TiZrCoSi2 [C2/m] by r²SCAN → ⟨d⟩ from the Ti site to its 10 NNs 2.717 Å